Task: estimate the PBE result for tetragonal tin(IV) oxide (100) in P42/nmc, no. 137 (10.8 Å thick film).
Answer: calculated electronic band gap 0.36 eV
In experiments on bulk SnO2 (phase not stated), the band gap is 3.6 eV (macroscopic bulk).